Calculated properties

rhombohedral SrPtZnGa (R3m)
functional: r2SCAN+SOC
density of states within about 0.2 eV of the Fermi level: 0.409 states/eV per atom
mean Fermi velocity: 6.467 10⁵ m/s

hcp Ge
functional: LDA
density of states within about 0.2 eV of the Fermi level: 0.419 states/eV per atom
mean Fermi velocity: 14.56 10⁵ m/s

trigonal HfSTe (P3m1), atomically thin sheet, 4 layers
functional: vdW-DF-cx
density of states within about 0.2 eV of the Fermi level: 0.222 states/eV per atom

L12 MgAg3
functional: r2SCAN
density of states within about 0.2 eV of the Fermi level: 0.276 states/eV per atom
mean Fermi velocity: 12.79 10⁵ m/s

monoclinic TaMoS2Se2 (Cm)
functional: LDA
density of states within about 0.2 eV of the Fermi level: 0.502 states/eV per atom

(110)-oriented orthorhombic ScTaFe surface (Fmmm), 9.0 Å film
functional: PBE
remark: doubtful
density of states within about 0.2 eV of the Fermi level: 1.327 states/eV per atom

orthorhombic Pd4Ni2Si3 (Amm2)
functional: PBEsol
density of states within about 0.2 eV of the Fermi level: 0.228 states/eV per atom
shear modulus (Hill average): 64.70 GPa
Young's modulus (Hill average): 175.8 GPa

(110)-oriented tetragonal La2AuZn surface (P4/mmm), 5.4 Å film
functional: PBE
density of states within about 0.2 eV of the Fermi level: 1.438 states/eV per atom